First-principles data

When RuPtGeSi in P21, No. 4 is calculated with r²SCAN (remark: doubtful: it includes the strain energy of another functional's geometry), the enthalpy of formation is -0.40 eV/atom.
When Y3Sc2GaN6 in P2/m is calculated with PET-OMat-S (machine-learned potential), the enthalpy of formation is -1.44 eV/atom.
We ran LDA on RuNiAl2 in P4/mmm, No. 123 and found that its enthalpy of formation is -0.72 eV/atom.
We ran GGA-PBEsol on SrZrAs2 in R-3m, No. 166 and found that its enthalpy of formation is -1.17 eV/atom.
We ran GGA-PBEsol on AuAsTe2 in P3m1 and found that its enthalpy of formation is 0.13 eV/atom.
When WSnS3Se in P3m1, No. 156 is calculated with rev-vdW-DF2, the enthalpy of formation is -0.42 eV/atom.
When ScInN2 in R-3m, No. 166 is calculated with PET-MAD-S 1.6 (machine-learned potential), the enthalpy of formation is -1.08 eV/atom.
We ran LAK on Ge3Sn in Fm-3m, No. 225 (remark: doubtful: it includes the strain energy of another functional's geometry) and found that its enthalpy of formation is 0.71 eV/atom.
We ran GGA-PBEsol on TiNb3C2N2 in R3m and found that its enthalpy of formation is -1.09 eV/atom.
When HfSi2CGe2 in P3m1, No. 156 is calculated with GGA-PBEsol, the enthalpy of formation is 0.14 eV/atom.
We ran PBE+U on SrGd2Ag8Ga3 in C2/m and found that its enthalpy of formation is -0.30 eV/atom.
We ran optB88-vdW on W2Re2SeTe7 in Pm, No. 6 and found that its enthalpy of formation is 0.02 eV/atom.
When Sc2Bi2AsCl in P3m1, No. 156 is calculated with r2SCAN+D3(BJ), the enthalpy of formation is -0.72 eV/atom.
When Sn2C3Si3 in P3m1 is calculated with LDA, the enthalpy of formation is 1.24 eV/atom.
We ran GGA-PBE on Y3NiB7 in Cmcm, No. 63 and found that its enthalpy of formation is -0.52 eV/atom.
When IrNiCu in P3m1, No. 156 is calculated with GGA-PBE, the enthalpy of formation is 0.06 eV/atom.
We ran PBE+U on La4TiV2O12 in P1, No. 1 and found that its enthalpy of formation is -3.45 eV/atom.
We ran PET-MAD-S 1.6 (machine-learned potential) on Ga5SbN4As2 in P3m1, No. 156 and found that its enthalpy of formation is -0.23 eV/atom.
When Sc3AlO6 in R-3, No. 148 is calculated with GGA-PBEsol (remark: doubtful: it includes the strain energy of another functional's geometry), the enthalpy of formation is -3.45 eV/atom.
We ran SevenNet-l3i5 (machine-learned potential) on MgSn2ZnO4 in P3m1, No. 156 and found that its enthalpy of formation is -1.42 eV/atom.
When Sn4PbGeTe6 in C2/m, No. 12 is calculated with LDA, the enthalpy of formation is -0.25 eV/atom.
We ran revPBE on Ba2FeTaO6 in P4/mmm, No. 123 (remark: not the ground state; doubtful: it includes the strain energy of another functional's geometry) and found that its enthalpy of formation is -2.54 eV/atom.
When GePbCSn in Pmm2 is calculated with MACE-MPA-0 (machine-learned potential) (remark: doubtful: it relaxed to a cell whose proportions differ from the given one's by over 8%), the enthalpy of formation is 0.69 eV/atom.
When Nb2CN in P-3m1 (P-3m1 order with 8% unlike pairs) is calculated with PET-OMat-S (machine-learned potential), the enthalpy of formation is -0.77 eV/atom.
When WS3 in P4/nmm is calculated with GGA-PBEsol, the enthalpy of formation is -0.08 eV/atom.
When NaCl-type SrO is calculated with LDA, the enthalpy of formation is -3.11 eV/atom. Measurements on SrO (Fm-3m) find a formation enthalpy of -592 kJ/mol (NaCl type, 298 K).
When post-perovskite CaIrO3 is calculated with GGA-PBEsol, the enthalpy of formation is -1.79 eV/atom.
We ran GGA-PBEsol on Pb3Hf2SnO9 in Cm, No. 8 and found that its enthalpy of formation is -2.28 eV/atom.
When In2GaAlS6 in Cm is calculated with GGA-PBEsol, the enthalpy of formation is -0.69 eV/atom.
When GeTi3O8 in P3, No. 143 is calculated with GGA-PBE (remark: doubtful: it includes the strain energy of another functional's geometry), the enthalpy of formation is -2.67 eV/atom.
When WC-type TaC is calculated with GGA-PBE, the enthalpy of formation is -0.24 eV/atom. As measured, TaC (Fm-3m) has a formation enthalpy of -35 kcal/mol (298 K).
When CdZn2P2 in P-42m, No. 111 is calculated with PET-OMat-S (machine-learned potential), the enthalpy of formation is 0.05 eV/atom.